Calculated properties

Task: estimate the r2SCAN-D4//ωB97X-D3(BJ) result for the post-reaction complex of the ligand exchange SnCl₄ + Al(CH₃)₃ → Sn(CH₃)Cl₃ + Al(CH₃)₂Cl in the gas phase (2S+1 = 1) (remark: not checked against measurements).
Answer: enthalpy relative to the separated reactants at 298 K -157.8 kJ mol⁻¹

Q: What does PW6B95-D3(BJ)//ωB97X-D3(BJ) give for the reactant complex of the gas-phase oxidative addition Ru(acac)2(CO) + HCl → RuH(acac)2Cl(CO) (singlet; acac: acetylacetonate) (remark: not checked against measurements)?
A: The enthalpy relative to the separated reactants at 298 K is -33.7 kJ mol⁻¹.

Task: estimate the PBE0-D3(BJ)//ωB97X-D3(BJ) result for the product complex of the gas-phase silylation ScCp2Cl + SiH4 → Sc(SiH3)Cp2 + HCl (2S+1 = 1) (remark: not checked against measurements).
Answer: enthalpy relative to the separated reactants at 298 K 141.6 kJ mol⁻¹

Q: What does PW6B95-D3(BJ)//ωB97X-D3(BJ) give for the product complex of the gas-phase ligand exchange Ir(acac)(cod) + Si2H6 → IrH(cod) + CH3C(O)CHC(CH3)OSiH2SiH3 (singlet; acac: acetylacetonate, cod: 1,5-cyclooctadiene) (remark: not checked against measurements)?
A: The enthalpy relative to the separated reactants at 298 K is -86.0 kJ mol⁻¹.